[r²SCAN] PtAuSn2 [Pmmn]: volume-normalized absorption cross section of a small nanosphere in water (400–700 nm) = 15 μm²/μm³, volume-normalized absorption cross section of a small nanosphere in water (700–1350 nm) = 4.9 μm²/μm³
[r²SCAN] tetragonal LaY₄Au₅ [#123]: volume-normalized absorption cross section of a small nanosphere in water (400–700 nm) = 31 μm²/μm³, volume-normalized absorption cross section of a small nanosphere in water (700–1350 nm) = 6.7 μm²/μm³
[r²SCAN] orthorhombic CaAg₆In₆ [#71]: volume-normalized absorption cross section of a small nanosphere in water (400–700 nm) = 13 μm²/μm³, volume-normalized absorption cross section of a small nanosphere in water (700–1350 nm) = 2.9 μm²/μm³
[r²SCAN] orthorhombic Sc₂Ga₅Al [#55]: volume-normalized absorption cross section of a small nanosphere in water (400–700 nm) = 9.0 μm²/μm³, volume-normalized absorption cross section of a small nanosphere in water (700–1350 nm) = 4.2 μm²/μm³
[r²SCAN] tetragonal Ir₂InB₂ [#139]: volume-normalized absorption cross section of a small nanosphere in water (400–700 nm) = 9.5 μm²/μm³, volume-normalized absorption cross section of a small nanosphere in water (700–1350 nm) = 6.2 μm²/μm³
[r²SCAN] monoclinic TaAgAl [#11]: volume-normalized absorption cross section of a small nanosphere in water (400–700 nm) = 13 μm²/μm³, volume-normalized absorption cross section of a small nanosphere in water (700–1350 nm) = 5.6 μm²/μm³
[r²SCAN] rhombohedral Ti₄Ru [#166]: volume-normalized absorption cross section of a small nanosphere in water (400–700 nm) = 9.7 μm²/μm³, volume-normalized absorption cross section of a small nanosphere in water (700–1350 nm) = 4.2 μm²/μm³
[r²SCAN] tetragonal Ca₄Rh [#141]: volume-normalized absorption cross section of a small nanosphere in water (400–700 nm) = 42 μm²/μm³, volume-normalized absorption cross section of a small nanosphere in water (700–1350 nm) = 7.3 μm²/μm³